Within r2SCAN meta-GGA, TaTi3Si4 (Pmmm, #47) (+1% isotropic strain within the (100) plane) is found to have a density of states within about 0.2 eV of the Fermi level of 0.563 states/eV per atom.